Compound  Case  Method  Remark  Reaction energy (each species adsorbed separately) [eV]
HCOOH* dissociation to COOH* + H* on PF$_3$/Rh(111) with 3.0 PF$_3$ species/nm²  1.01 nm² cell  optB88-vdW//rev-vdW-DF2  not checked against measurements  -0.48
elementary step PF$_2$* → PF* + F* at the Al/Ru-terminated (110) surface of RuAl  -  RPBE//rev-vdW-DF2  not checked against measurements  0.01
reaction Al(hfac)(CH3)* → Al(hfac)* + CH3* on Al/Cu-terminated θ-CuAl2(101)  hfac: hexafluoroacetylacetonate  r2SCAN+rVV10//rev-vdW-DF2  this method puts whole depositions too far uphill  0.44
step from cyclo[CCCH$_2$CH$_2$CHCHCH$_2$CH$_2$]* and O* (initial state) to cyclo[CCCH$_2$CH$_2$CCHCH$_2$CH$_2$]* and OH* (final state) on the Ir(100) facet  -  rev-vdW-DF2  not checked against measurements  -0.47